Simulation summary

We ran HSE06 on r²SCAN geometries on an In atom (with a share of the trapped electrons; neighbours O at 2.15, 2.25, 2.29 and 2.31 Å; nearest metal Zn at 2.88 Å; 2.98 Å from the defect) at interstitial H (charge -1; as a hydroxyl; nearest metals Zn at 2.3 Å, Ga at 2.3 Å, Ga at 2.5 Å, Ga at 2.6 Å and Zn at 2.9 Å) in non-crystalline InGaZnO4 (remark: such values missed their lab check, which had only other elements; a learned potential made the glass; it may ionize in a larger cell; metals trap two of the electrons, and in HSE06 such forms are almost never as stable as charge +1) and found that its C_Q(¹¹⁵In) is -290 MHz and its EFG asymmetry parameter η is 0.47. We ran r²SCAN on an In atom (bonded to 5 O; 2.43 Å from the defect) at interstitial H (charge +1; as a hydroxyl; nearest metals In at 2.4 Å, In at 2.5 Å, Ga at 2.6 Å, In at 2.8 Å and In at 3.0 Å) in a-InGaZnO (In:Ga:Zn = 2:1:1) (remark: such values missed their lab check, which had only other elements; a learned potential made the glass) and found that its C_Q(¹¹⁵In) is 230 MHz and its EFG asymmetry parameter η is 0.50. We ran HSE06 on r²SCAN geometries on an In atom (bonded to 6 O at 2.12 to 2.28 Å) in a-InGaZnO (In:Ga:Zn = 2:1:3) (undefected host, quenched structure no. 1) (remark: such values missed their lab check, which had only other elements; a learned potential made the glass) and found that its C_Q(¹¹⁵In) is -203 MHz. When an In atom (bonded to 5 O; 2.66 Å from the defect) at an O vacancy holding two H (charge +2; as one H on metal and a hydroxyl; the missing O was bonded to 3 In; nearest metals In at 2.1 Å, In at 2.2 Å, In at 2.9 Å, Zn at 3.5 Å and In at 3.6 Å) in amorphous ternary oxide containing indium and zinc in a mole ratio of 1 to 5 is calculated with LAK on r²SCAN geometries (remark: such values missed their lab check, which had only other elements; a learned potential made the glass), the C_Q(¹¹⁵In) is -277 MHz.